Computed values

ordered CuBSe1.5S0.5 in C2, #5; DD-RSH-CAM with spin-orbit coupling; computed bandgap energy 2.56 eV
Sn5Ir3 in P21/c, #14; HSE06; computed bandgap energy 0.38 eV
sodium yttrium oxide in C2/c, #15; HSE06; computed bandgap energy 5.99 eV
SrSnP2O8 in C2/c, #15; r²SCAN; computed bandgap energy 4.68 eV [experimental value: SrSnP2O8 (phase not stated): optical gap 3.76 eV (UV absorption edge, UV-Vis absorption)]
V3SCl7 in P3m1, #156; HSE06; computed bandgap energy 2.26 eV
TiSi2O6 in C2/c, #15; HSE06; computed bandgap energy 5.23 eV
MnFe3Ga2 in C2/c; r²SCAN; computed bandgap energy 0.00 eV
Ag2HgSiSe3S in Cm; DD-r2SCANH with spin-orbit coupling; computed bandgap energy 1.30 eV